First-principles data

TaNb2W5 (Fmmm) was studied in WC, where its electronic DOS in a window of about ±0.4 eV centered on the Fermi energy equals 0.530 states/eV per atom. RuLiCs2C6N6 (Fm-3m) was studied in PBEsol+SOC, where its electronic DOS in a window of about ±0.4 eV centered on the Fermi energy equals 0.329 states/eV per atom, its largest on-site spin moment equals 0.616 Bohr magnetons and its maximum magnitude of the site-projected orbital moment equals 0.141 Bohr magnetons. Within DFT-r2SCAN, Os4LaAs12 (Im-3) (at 3 GPa) is found to have an electronic DOS in a window of about ±0.4 eV centered on the Fermi energy of 0.559 states/eV per atom. GeSi3C3Sn (P3m1) (-3% uniaxial strain along [0001]) was studied in DFT-r2SCAN, where its electronic DOS in a window of about ±0.4 eV centered on the Fermi energy equals 0.099 states/eV per atom and its longitudinal stress in uniaxial tension (+) or compression (−) equals -10.99 GPa. Within DFT-r2SCAN, Ag4Al3GaTe8 (Cm) (-4.5% uniaxial strain along [001], other dimensions held) is found to have an electronic DOS in a window of about ±0.4 eV centered on the Fermi energy of 0.069 states/eV per atom, a strain energy per atom of 14.53 meV atom⁻¹ and a longitudinal stress in uniaxial tension (+) or compression (−) of -3.388 GPa. Hf3Zr2VN6 (P3m1) was studied in DFT-PBEsol, where its electronic DOS in a window of about ±0.4 eV centered on the Fermi energy equals 0.406 states/eV per atom. Within DFT-HSE06, IrUSi (Pnma) (+1.5% biaxial strain in the (001) plane) is found to have an electronic DOS in a window of about ±0.4 eV centered on the Fermi energy of 0.537 states/eV per atom, a spin polarization ratio near the Fermi energy of -5.66 % and a largest on-site spin moment of 1.824 Bohr magnetons. SnRuMn2 (F-43m) (spins up-down-up-down) was studied in DFT-r2SCAN, where its electronic DOS in a window of about ±0.4 eV centered on the Fermi energy equals 0.585 states/eV per atom and its largest on-site spin moment equals 3.843 Bohr magnetons. InCuAuNi (F-43m) was studied in DFT-HSE06, where its electronic DOS in a window of about ±0.4 eV centered on the Fermi energy equals 0.298 states/eV per atom. Within BEEF-vdW, Fe2S3N (C2/m) (C2/m order with 50% unlike pairs) is found to have an electronic DOS in a window of about ±0.4 eV centered on the Fermi energy of 0.448 states/eV per atom. Pt10SeS7 (P1) was studied in HSEsol, where its electronic DOS in a window of about ±0.4 eV centered on the Fermi energy equals 0.233 states/eV per atom. Pd2SeS3 (P21) (-2.4% biaxial strain in the (001) plane, other dimensions held) was studied in rVV10, where its electronic DOS in a window of about ±0.4 eV centered on the Fermi energy equals 0.204 states/eV per atom, its strain energy per atom equals 15.27 meV atom⁻¹ and its average in-plane stress (σxx + σyy)/2 (tensile > 0) equals -5.242 GPa.